Simulation summary

ThCr2Si2-type GdIr2Si2 (ε_biax = +1% in the (001) plane) was studied in MGGAC, where its magnetization M equals 0.0 μB/atom.

ordered Si2.5Ge1.5C [#8] was studied in optB86b-vdW, where its average DOS within approximately ±0.2 eV of the Fermi level equals 0.077 states/eV per atom.

HfSe [#109] was studied in GGA-PBEsol (remark: without LO-TO splitting), where its highest phonon wavenumber at q = 0 (without LO–TO splitting) equals 225 1/cm.

Within PET-OMat-S+D3(BJ) (machine-learned potential), NbTe2Br2 [#2] (ε_biax = +4.5% in the (001) plane, all other strains zero) is found to have a min. optical phonon freq. at Γ (imag. as negative) of 50.44 1/cm.

TiVSi2C4 [#6] was studied in r²SCAN-L, where its atomic volume equals 11 Å3/atom.

Ba2ScAuO6 [Fm-3m] was studied in GGA-PBEsol (remark: doubtful), where its electron effective mass equals 0.53 m₀.

Sn2PbSi [I-42d] (+2% uniaxial strain along [110]) was studied in r²SCAN+SOC, where its average DOS within approximately ±0.2 eV of the Fermi level equals 0.063 states/eV per atom.

Within LDA, Cr2Mn3Al [#123] (ε_biax = -1.5% in the (001) plane) is found to have an average DOS within approximately ±0.2 eV of the Fermi level of 0.699 states/eV per atom, a strain energy E_s of 8.791 meV atom⁻¹ and a mean in-plane stress (negative in compression) of -8.604 GPa.

Na2In3Br2Cl3 [#8] was studied in BLYP, where its atomic volume equals 33 Å3/atom.

Within r²SCAN+rVV10, CoB [#62] is found to have an average DOS within approximately ±0.2 eV of the Fermi level of 0.186 states/eV per atom.

Within RPA@r²SCAN, Ta2GaC [#166] is found to have an enthalpy of formation of -0.5 eV per atom.

Within r²SCAN, Rb2Zn2OSe2 [#12] is found to have an electron effective mass of 0.24 m₀.

Within r²SCAN, Al2Te3 [Cc] is found to have an atomic volume of 33 Å3/atom.

Within BEEF-vdW, YMn2Ge2 [#139] is found to have an enthalpy of formation of -0.5 eV per atom.

Within LDA, Cs3AgTe [P63/m] (remark: doubtful) is found to have an average DOS within approximately ±0.2 eV of the Fermi level of 0.334 states/eV per atom.

MoPt2-type VPt2 (ε_biax = +2% in the (001) plane, all other strains zero) was studied in r²SCAN, where its mean nearest-neighbour distance equals 2.714 Å, its shortest Pt–neighbor distance in the first coordination shell equals 2.702 Å and its longest Pt–neighbour distance in the first coordination sphere equals 2.834 Å.

Hf2RuPd [#225] was studied in optB88-vdW, where its min. optical phonon freq. at Γ (imag. as negative) equals 107.8 1/cm.

Na3Sr3AsSb2 [P-62m] was studied in r²SCAN, where its electron effective mass equals 0.17 m₀.

Within HSE06, ordered Mg0.5Hg0.5S [#8] is found to have a calculated lowest direct band-gap energy E_dir of 2.044 eV.

Ti6HfNb2In3 [#65] (ε_biax = -2.4% in the (001) plane) was studied in r²SCAN+rVV10+SOC, where its atomic volume equals 18 Å3/atom.

La2RhAu [R3m] was studied in HSE06, where its min. optical phonon freq. at Γ (imag. as negative) equals 65.12 1/cm.

Within GGA-PBEsol, Sc2InGaN4 [R-3m] (remark: without LO-TO splitting) is found to have a highest phonon wavenumber at q = 0 (without LO–TO splitting) of 628 1/cm.

Within HSE06, MgVO3 [#63] (-3% [001] uniaxial strain) is found to have a min. optical phonon freq. at Γ (imag. as negative) of 103.5 1/cm.

Within GGA-PBEsol, Cd2GeSiN4 [#82] is found to have a min. optical phonon freq. at Γ (imag. as negative) of 120.4 1/cm, a direction-averaged optical dielectric constant of 6.254, a mean long-wavelength refractive index of 2.501 and an optical anisotropy Δn (n_e − n_o) of -0.047.